DFT results

Crystal	Space group	Theory	Calculated energy gap [eV]
Sn2TlBr5	I4/mcm	HSE06	3.0